Ni2BaAs2(001) slab (C2/m, No. 12), 7.9-Å-thick slab by SevenNet-l3i5 (machine-learned potential) => E_surf 0.7 J/m²
huebnerite WMnO4(001) slab, 10.0-Å-thick slab by SCAN (remark: doubtful: it includes the strain energy of another functional's geometry) => E_surf 1.1 J/m²
Ga3PAs2(100) slab (Pmn21, No. 31), 5.9-Å-thick slab by PBEsol+D3(BJ) (remark: doubtful: it includes the strain energy of another functional's geometry) => E_surf 1.1 J/m²
AgGaO2 (P3m1), (11-20) surface, 6.3 Å film by SevenNet-0 (machine-learned potential) => E_surf 0.1 J/m²